Computed values

With r²SCAN, we obtain for Au₂SnP₂ (No. 63) an absorptive part of the interband relative permittivity at 0.5 eV of 45, an absorptive part of the interband relative permittivity at 0.75 eV of 41, an absorptive part of the interband relative permittivity at 1 eV of 33, an absorptive part of the interband relative permittivity at 1.25 eV of 20, an absorptive part of the interband relative permittivity at 1.5 eV of 14 and an absorptive part of the interband relative permittivity at 2 eV of 14.